Computed values

With HSE06, we obtain for CdZnS2 in R3m a computed band gap of 2.54 eV.
With LDA, we obtain for a (100)-oriented film of strontium monosilicide (SrSi) (film thickness ~9 Å) a computed band gap of 0.00 eV.